Computed values

AlN:Zn,Sn (25 and 25 cat%, respectively), layered hexagonal structure with the layers fixed flat, stress-free, Al$_{24}$Zn$_{12}$Sn$_{12}$N$_{48}$ SQS supercell, one configuration; HSE06 on r2SCAN+rVV10 geometries (remark: not checked against measurements); highest filled level relative to the wurtzite phase's (aligned at the anions): 0.52 eV; lowest empty level relative to the wurtzite phase's (aligned at the anions): 0.21 eV